{"formula": "4H-SiC", "sg": "P63mc", "case": "As on Si's site, 4H polytype, quasi-cubic (k) Si site, charge +1, no free-carrier scattering, 1e20 defects/cm³, averaged over directions", "xc": "PBEsol (partly with r2SCAN force constants) + T-matrix and Boltzmann transport", "remark": "the same calculation in r2SCAN missed its lab check on dopants that give free carriers; the defect's scattering is probably a little low", "200 K lattice thermal conductivity [W m⁻¹ K⁻¹]": 375, "400 K lattice thermal conductivity [W m⁻¹ K⁻¹]": 158, "600 K lattice thermal conductivity [W m⁻¹ K⁻¹]": 106}